Task: estimate the SevenNet-0 (machine-learned potential) result for niobium on the vanadium site in CoV₃ [Pm3̄n, No. 223] (1 in 24).
Answer: substitutional energy 0.60 eV